Computed values

Q: What does HSE06 on r2SCAN geometries give for an In atom (bonded to 6 O; 3.53 Å from the defect) at an O vacancy (charge 0; the missing O was bonded to 1 In and 2 Ga; nearest metals Ga at 1.4 Å, In at 1.9 Å, Ga at 2.0 Å, In at 3.5 Å and In at 3.6 Å) in amorphous oxide with a metal composition of In:Ga:Zn = 4:1:1 (remark: such values missed their lab check, which had only other elements; a learned potential made the glass)?
A: The ¹¹⁵In quadrupolar coupling constant C_Q is -99 MHz.

Q: What does HSE06 on r2SCAN geometries give for an In atom (bonded to 4 O and 1 H; to 5 O without the defect; 2.01 Å from the defect) at an O vacancy holding one H (charge +1; as H on metal; the missing O was bonded to 1 In and 2 Zn; nearest metals Zn at 2.0 Å, In at 2.1 Å, Zn at 2.3 Å, Ga at 2.8 Å and Ga at 3.0 Å) in am-InGaZnO4 (remark: such values missed their lab check, which had only other elements; a learned potential made the glass)?
A: The ¹¹⁵In quadrupolar coupling constant C_Q is -182 MHz.